Simulation summary

crystal & symmetry & method & magnetization M [μ_B/atom] \\
\hline
RuRhCo$_{2}$ & P3m1, no. 156 & PW91 & 0.7 \\